Computed values

ZrScAgS4 (Imma) by r2SCAN shifted to the HSE06 gap => n(0) 2.79, high-frequency dielectric constant 7.76, n(589 nm) 3.13, Δn(λ → ∞) 0.028, 589 nm birefringence 0.061, energy at which direct absorption first reaches 1 per micrometre 1.54 eV
Zn3Mn2Ta4O16 (P1) by r2SCAN+U shifted to the HSE06 gap => n(0) 2.11, high-frequency dielectric constant 4.47, n(589 nm) 2.18, Δn(λ → ∞) 0.136, 589 nm birefringence 0.158, Abbe value 23
Zn4AsNCl2 (I-4) by r2SCAN shifted to the HSE06 gap => n(0) 2.25, high-frequency dielectric constant 5.08, n(589 nm) 2.40, Δn(λ → ∞) 0.013, 589 nm birefringence 0.001, energy at which direct absorption first reaches 1 per micrometre 2.48 eV
Sm2CuS2O14Te2 (P-1) by r2SCAN shifted to the HSE06 gap => n(0) 1.77, high-frequency dielectric constant 3.13, n(589 nm) 1.79, Δn(λ → ∞) 0.082, 589 nm birefringence 0.091, Abbe value 55
Ag3Br2F (Cmc21) by r2SCAN shifted to the HSE06 gap => n(0) 2.13, high-frequency dielectric constant 4.53, n(589 nm) 2.25, Δn(λ → ∞) 0.021, 589 nm birefringence 0.040, energy at which direct absorption first reaches 1 per micrometre 2.50 eV
SrAsF7 (P-1) by r2SCAN shifted to the HSE06 gap => n(0) 1.44, high-frequency dielectric constant 2.06, n(589 nm) 1.44, Δn(λ → ∞) 0.016, 589 nm birefringence 0.016, Abbe value 100
CdSbAt (P21/m) by r2SCAN shifted to the HSE06 gap + spin-orbit coupling => n(0) 3.06, high-frequency dielectric constant 9.39, n(589 nm) 3.33, Δn(λ → ∞) 0.230, 589 nm birefringence 0.162, energy at which direct absorption first reaches 1 per micrometre 0.54 eV
Rb3LuAs2O8 (P-3m1) by r2SCAN shifted to the HSE06 gap => n(0) 1.68, high-frequency dielectric constant 2.82, n(589 nm) 1.70, Δn(λ → ∞) 0.005, 589 nm birefringence 0.005, Abbe value 56